We ran optB88-vdW//rev-vdW-DF2 on the reaction MoCl$_{5}$(gas) + 5/2 CH$_{3}$CH$_{2}$OH(gas) ⟶ Mo(solid) + 5/2 CH$_{3}$CHO(gas) + 5 HCl(gas) (remark: this method missed its lab check, putting depositions too far uphill) and found that its electronic energy of reaction is 3.12 eV, its ΔG$_{rxn}$ (200 °C, each gas at 1 bar) is -0.16 eV, its ΔG$_{rxn}$ (300 °C, each gas at 1 bar) is -0.70 eV and its ΔG$_{rxn}$ (400 °C, each gas at 1 bar) is -1.25 eV.

We ran RPBE//rev-vdW-DF2 on the reaction Ir(EtCp)(cod)(g) + 39/2 H2(g) → Ir(s) + 15 CH4(g) (cod: 1,5-cyclooctadiene) (remark: this method missed its lab check, putting depositions too far uphill) and found that its electronic energy of reaction is -17.68 eV, its ΔG$_{rxn}$ (200 °C, each gas at 1 bar) is -12.97 eV, its ΔG$_{rxn}$ (300 °C, each gas at 1 bar) is -12.56 eV and its ΔG$_{rxn}$ (400 °C, each gas at 1 bar) is -12.08 eV.

When the reaction Ru(acac)2(CO)2(g) + 19/2 O2(g) → Ru(s) + 6 CO2(g) + 6 CO(g) + 7 H2O(g) (acac: acetylacetonate) is calculated with optB88-vdW//rev-vdW-DF2 (remark: this method missed its lab check, putting depositions too far uphill), the electronic energy of reaction is -32.08 eV, the ΔG$_{rxn}$ (200 °C, each gas at 1 bar) is -38.32 eV, the ΔG$_{rxn}$ (300 °C, each gas at 1 bar) is -39.56 eV and the ΔG$_{rxn}$ (400 °C, each gas at 1 bar) is -40.80 eV.

When the reaction Rh(CH2CHCH2)(CO)2(g) → Rh(s) + 1/2 CH3CHCH2(g) + 1/2 CH2CCH2(g) + 2 CO(g) is calculated with r²SCAN+rVV10//rev-vdW-DF2 (remark: this method missed its lab check, putting depositions too far uphill), the electronic energy of reaction is 1.71 eV, the ΔG$_{rxn}$ (200 °C, each gas at 1 bar) is 0.22 eV, the ΔG$_{rxn}$ (300 °C, each gas at 1 bar) is -0.06 eV and the ΔG$_{rxn}$ (400 °C, each gas at 1 bar) is -0.34 eV.